First-principles data

CsAgCuTaTe$_4$ (Ama2) by r²SCAN -> density 5.86 g/cm³, energy above competing phases -4 meV/atom, cohesive energy 3.64 eV/atom
molybdenum trioxide-II by a thermal average over PBEsol's bands (fitted to HSE06's) -> holes' conductivity mass on HSE06's bands 1.681 mₑ
Y$_3$Se$_4$ (Cmmm), spin-orbit: if heavy by r²SCAN -> phonon-limited resistivity at 300 K along the best direction in r2SCAN, with any correction for spin-orbit coupling 27.93 μΩ cm, ratio of the highest to the lowest resistivity by direction in r2SCAN, with any correction for spin-orbit coupling 1.13, phonon-limited resistivity at 77 K by Ziman's formula 4.74 μΩ cm, rise of the phonon-limited resistivity with temperature at 300 K in r2SCAN, with any correction for spin-orbit coupling 0.358 % per K, Drude lifetime of the electrons at 300 K in r2SCAN, with any correction for spin-orbit coupling 13.4 fs, plasma energy in r2SCAN, with any correction for spin-orbit coupling 3.51 eV
TiSe$_3$O$_8$ (Ia$\bar{3}$) by r²SCAN+rVV10 -> volume 13.1 Å³/atom